First-principles data

DFT (PBE) run on Au, (311) slab, ~9 Å thick finished: electron work function = 5.04 eV
DFT (PBEsol) run on AlB2-type NbB₂, (101̄1) facet, d_slab = 8.3 Å finished: electron work function = 4.37 eV; vs expt.: NbB2 (P6/mmm): work function 3.65 eV (probably effective work function, thermionic emission)
DFT (PBE) run on NiGe, (001) slab, thickness ≈ 9 Å, Si substituted for the outermost Ge finished: electron work function = 4.38 eV
vdW-DF2 run on cubic TiC, (1 1 0) facet, d_slab = 12.3 Å finished: electron work function = 4.00 eV; vs expt.: work function 3.7 eV ((110) face)